Within r²SCAN+U, Sr4CrMoO8 (C2/m) (at 300 K) is found to have a lattice thermal conductivity within one 100 nm grain (a) of 4.2 W/(m K), a lattice thermal conductivity within one 100 nm grain (b) of 3.3 W/(m K) and a lattice thermal conductivity within one 100 nm grain (c) of 4.1 W/(m K).
Within r²SCAN+U, MgFe2O5 (Cmcm, orthorhombic) (at 600 K) is found to have a cubic forces at classical thermal displacements percent of harmonic of 22, a four phonon percent of heat carrying phonons scattering of 11 and a tunnelling percent of conductivity of 21.
ZrTi3N4 (Cmmm, orthorhombic) was studied in DFT (r2SCAN), where its resistivity rise at 300 K equals 0.42 % per K, its resistivity at 77 K equals 1.9 μΩ cm, its resistivity of 8nm wire along best of three axes at 300 K equals 25 μΩ cm, its current weighted mean free path at 300 K equals 3.4 nm, its Drude lifetime at 300 K equals 4.5 fs and its electronic thermal conductivity by Wiedemann Franz at 300 K equals 35 W/(m K).
barium metaplumbate (BaPbO3) (Imma, orthorhombic) was studied in r²SCAN+SOC (remark: The undoped crystal's own electrons and holes change the coefficient by 10 μV/K or more up to 10¹⁸ per cm³ at 300 K, up to 10²⁰ at 600 K and up to 10²⁰ at 900 K, and the second set's often at heavier doping and lower temperature too. Those values, of which some even have their sign reversed, hang on the gap, and on giving electrons and holes the same relaxation time. r2SCAN usually makes a gap too narrow. HSE06 gives these bands a gap of 0.49 eV), where its undoped conductivity over relaxation time (300 K) equals 0.016 ×10¹⁸ per Ω m s, its undoped conductivity over relaxation time (600 K) equals 0.60 ×10¹⁸ per Ω m s and its undoped conductivity over relaxation time (900 K) equals 2.6 ×10¹⁸ per Ω m s.
Mg2Ta2O7 (P-1, triclinic) was studied in DFT (r2SCAN), where its volume equals 13 Å³ per atom.
CaZnSn (P6_3/mmc, hexagonal) was studied in HSE06+SOC, where its undoped conductivity over relaxation time (300 K) equals 36 ×10¹⁸ per Ω m s, its undoped conductivity over relaxation time (600 K) equals 39 ×10¹⁸ per Ω m s and its undoped conductivity over relaxation time (900 K) equals 43 ×10¹⁸ per Ω m s.
Within r²SCAN+U, double perovskite Sm2CoMnO6 (remark: 4f levels left out) is found to have an energy above hull of 0.0 meV/atom, a density of 7.46 g/cm³ and a net moment without 4f moments of 6 μB per formula unit.
Ag2BiO3 (Pnn2, orthorhombic) was studied in r²SCAN+SOC (remark: The undoped crystal's own electrons and holes change the coefficient by 10 μV/K or more up to 10¹⁹ per cm³ at 900 K, and the second set's often at heavier doping and lower temperature too. Those values hang on the gap, and on giving electrons and holes the same relaxation time. r2SCAN usually makes a gap too narrow. HSE06 gives these bands a gap of 1.50 eV), where its undoped Seebeck coefficient with scattering by density of states (600 K) equals 683 μV/K and its undoped Seebeck coefficient with scattering by density of states (900 K) equals 439 μV/K.